DFT results

We ran DFT (r2SCAN) on the (010) face of CdBiS2Br (space group C2/m, no. 12) (4.0 Å film) and found that its electron affinity is 3.9 eV.
When zincblende Sn0.5Ge0.5 is calculated with DFT-PBEsol, the unit-cell parameter a is 6.109 Å.